{"compound": "Rb2MgHgBr6", "space_group": "P4/m, #83", "method": "r2SCAN", "volume per atom [Å3/atom]": 31.9}
{"compound": "Cu2Pd3F10", "space_group": "P2_1/c, #14", "method": "r2SCAN", "magnetic moment per atom [μB/atom]": 0.00}
{"compound": "SrNi2Si2", "space_group": "I4/mmm, #139", "method": "PBE", "magnetic moment per atom [μB/atom]": 0.00}
{"compound": "Ta2GaC", "space_group": "R3m, #160", "method": "r2SCAN", "theoretical density [g/cm³]": 13.02, "cohesive energy [eV per atom]": 7.17, "density of states at the Fermi energy [per eV per atom]": 0.341, "observed": "Ta2GaC (P63/mmc): density 13.01 g/cm³ (X-ray diffraction)"}
{"compound": "RuZnP", "space_group": "P4/nmm, #129", "method": "r2SCAN", "magnetic moment per atom [μB/atom]": 0.00}
{"compound": "CdMnO2", "space_group": "R-3m, #166", "method": "r2SCAN+U", "formation energy per atom [eV per atom]": -1.63}
{"compound": "BaMnPdAs2", "space_group": "P4/mmm, #123", "method": "r2SCAN", "magnetic moment per atom [μB/atom]": 0.00}
{"compound": "GdV2Ru4Si2", "space_group": "P4/nmm", "method": "r2SCAN", "largest atom-resolved magnetic moment [Bohr magnetons]": 7.06, "saturation magnetisation μ_0M_s [T]": 0.00, "Fermi-level spin polarization magnitude [%]": 0.0, "energy advantage of parallel spin alignment over the best alternative arrangement [meV per magnetic atom]": -1}